formula  space group  case  method  theoretical largest energy gap near the Fermi level [eV]  theoretical gap between the highest occupied and lowest unoccupied levels [eV]
BaLa2ZnS5  I4/mcm  -  HSE06 hybrid DFT  2.299  2.299
In$_{2}$AlN$_{3}$  R3  V$_{\mathrm{Al}}$[0] (site 2 of 2), 24 atoms per supercell  HLE16  0.630  0.000